| formula | space group | method | result |
|---|---|---|---|
| KMnScS₃ | Cmcm, #63 | r²SCAN | hole effective mass along the b axis 1.9 m0; effective mass of holes in the c direction 3.3 m0; a-axis hole mass mh,a 10 m0 |
| Rb₂BeTiSe₄ | Fddd, #70 | r²SCAN+rVV10 | average volume of rubidium atoms by Bader partitioning 29.5 Å^3; average volume of beryllium atoms by Bader partitioning 2.5 Å^3; average volume of titanium atoms by Bader partitioning 10.7 Å^3; average volume of selenium atoms by Bader partitioning 41.0 Å^3 |
| PdPtCuIn | I4̄m2, #119 | r²SCAN | average volume of palladium atoms by Bader partitioning 16.3 Å^3; average volume of platinum atoms by Bader partitioning 19.4 Å^3; average volume of copper atoms by Bader partitioning 11.6 Å^3; average volume of indium atoms by Bader partitioning 14.0 Å^3 |
| Rb₂CuPu₃O₁₂ | P1̄, #2 | r²SCAN+U | shortest Pu–O bond length 1.81 Å; shortest Cu–O bond length 1.90 Å; shortest Rb–O bond length 3.01 Å |
| LaScZnAl | F4̄3m, #216 | r²SCAN | heat of formation -0.3 eV atom⁻¹ |
| (NH₄)₂Be₂NiF₈·6H₂O | P2₁/c, #14 | r²SCAN+U+rVV10 shifted to the HSE06 gap | direct absorption onset at α = 1 μm⁻¹ 7.47 eV; calculated blueshift of the absorption onset from the bandgap 0.94 eV; direct absorption onset at α = 10 μm⁻¹ 8.14 eV; direct-transition absorption coefficient α(589 nm) 0.00 per μm; photovoltaic efficiency limit of a 0.5 μm film from direct optical transitions 0.0 % |
| LiPd₄HgP | P4/mmm, #123 | r²SCAN | density of electronic states at εF 0.23 per eV per atom |
| Fe2CoPt6 | Fmmm | r²SCAN | EFG tensor eigenvalue Vzz for Fe -1.63 ×10²¹ V/m²; EFG asymmetry parameter η at the Fe site 0.15; EFG tensor eigenvalue Vzz for Co -3.64 ×10²¹ V/m²; EFG asymmetry parameter η at the Co site 0.27; magnitude of the Co quadrupole coupling constant 37.0 MHz; highest NQR transition frequency for Co 7.86 MHz |
| La₂ZnRuO₆ | P2₁/m, #11 | r²SCAN shifted to the HSE06 gap | calculated blueshift of the absorption onset from the bandgap 0.01 eV; direct absorption onset at α = 10 μm⁻¹ 1.92 eV; direct-transition absorption coefficient α(589 nm) 14 per μm; photovoltaic efficiency limit of a 0.5 μm film from direct optical transitions 23.6 % |
| C₈H₂₀AlNO | P1̄, #2 | r²SCAN+rVV10 | electron mass 21° off the [11̄1] direction 0.67 m0; electron mass 20° off the [101̄] direction 1.5 m0; electron mass 11° off the [111] direction 2.7 m0 |
| K₂SrThSe₄ | P2/m, #10 | r²SCAN+rVV10 | atomic volume 32 Å3/atom |
| CuNb₃O₈ | P2₁/c, #14 | r²SCAN + spin-orbit coupling | magnitude of the valence-band spin splitting 0.00 meV; spin-splitting parameter α of the valence band 0.00 eV Å; conduction-electron spin splitting 0.00 meV; spin-splitting strength α in the conduction band 0.00 eV Å |